Computed values

tetragonal RbNa2AsS4 (space group I-42m, #121) by r²SCAN+rVV10 → hole effective mass mh* in the (001) plane 2.6 m_e, m*h,∥c 2.0 m_e
monoclinic CeAc(BO3)2 (space group C2/c, #15) by r²SCAN+U → mh at 2° to [001] 42 m_e